DFT results

With r2SCAN+rVV10 with HSE06 band edges, we obtain for the Y_Mo defect in 2H-molybdenum disulfide (remark: the carriers may be the host's own; such peaks were too low in GaN; this method missed its lab check on levels) an emission peak energy for radiative electron capture in charge state 0 of 1.29 eV.
Calculations on substitutional Re on the Sn site in tetragonal rutile tin dioxide with r2SCAN with HSE06 band edges (remark: such peaks were too low in GaN) yield a peak photon energy emitted if hole capture by the +1 charge state is radiative of 1.13 eV.
With r2SCAN with HSE06 band edges + a polaron self-interaction correction, we obtain for the H_O defect in tetragonal lead titanate (Wyckoff 1b site, 1-fold coordinated by Ti, mean neighbour distance 1.76 Å) (remark: such peaks were too low in GaN; this method missed its lab check on levels) a peak photon energy emitted if hole capture by the 0 charge state is radiative of 1.85 eV.
Calculations on a vanadium-on-aluminum substitution in cubic aluminum arsenide with r2SCAN with HSE06 band edges (remark: such peaks were too low in GaN; this method missed its lab check on levels) yield a peak photon energy emitted if hole capture by the -1 charge state is radiative of 1.67 eV.
Calculations on the Ru_Hf defect in zircon-type hafnium silicate with r2SCAN with HSE06 band edges (remark: such peaks were too low in GaN) yield an emission peak energy for radiative electron capture in charge state 0 of 3.16 eV.
With r2SCAN with HSE06 band edges, we obtain for the N_O defect in B1 magnesium oxide (remark: such peaks were too low in GaN; this method missed its lab check on levels) an emission peak energy for radiative electron capture in charge state 0 of 2.76 eV.
With r2SCAN+rVV10 with HSE06 band edges, we obtain for the B_i defect in 2H-tungsten disulfide (space group No. 194) (remark: a lower state may be missing; a charge may not be stable; such peaks were too low in GaN) an emission peak energy for radiative electron capture in charge state 0 of 0.95 eV.
Calculations on the Be_Al defect in wurtzite aluminum nitride (space group No. 186) with r2SCAN with HSE06 band edges + a polaron self-interaction correction (remark: such peaks were too low in GaN; this method missed its lab check on levels) yield an emission peak energy for radiative electron capture in charge state 0 of 3.19 eV.
With r2SCAN with HSE06 band edges, we obtain for the Zn_i defect in orthorhombic Si2ON2 (disilicon dinitride oxide) (space group No. 36) (remark: a lower state may be missing; such peaks were too low in GaN) a peak photon energy emitted if hole capture by the 0 charge state is radiative of 2.44 eV.
Calculations on the Y_Zr defect in monoclinic HfZrO4 (HZO) (space group No. 4) (ordered alloy) with r2SCAN with HSE06 band edges + a polaron self-interaction correction (remark: a charge may not be stable; such peaks were too low in GaN; this method missed its lab check on levels) yield an emission peak energy for radiative electron capture in charge state 0 of 3.91 eV.
With r2SCAN with HSE06 band edges, we obtain for interstitial Mn in C (space group Fd-3m) (remark: a lower state may be missing; such peaks were too low in GaN) an emission peak energy for radiative electron capture in charge state +1 of 2.98 eV.
With r2SCAN with HSE06 band edges, we obtain for the Cu_i defect in α-quartz germanium dioxide (space group No. 152) (remark: a lower state may be missing; an unsure finite-size correction; such peaks were too low in GaN) an emission peak energy for radiative electron capture in charge state +2 of 2.14 eV.